A defect pair of a missing oxygen atom and niobium replacing hafnium in monoclinic HfO2 (space group P21/c) (4-fold Hf-coordinated O site, mean distance 2.20 Å, total magnetic moment 0 μB for q = +1 and 1 μB for q = 0) was studied in HISS (remark: the host also self-traps holes; such values missed their lab check), where its Eem^vert (h⁺ capture, initial q = 0) equals 3.47 eV and its vertical excitation energy from the VBM to the defect level, initial charge state +1 equals 5.23 eV.